DFT results

crystal, space group, system, method, mean nearest-neighbour distance [Å], shortest center-to-vertex distance in the Ga coordination polyhedron [Å], distance from Ga to its farthest first-shell neighbor [Å]
Ga2AlP2As, P3m1, "+2% uniaxial strain along [1-100], other dimensions held", GGA-PBEsol, 2.382, 2.364, 2.458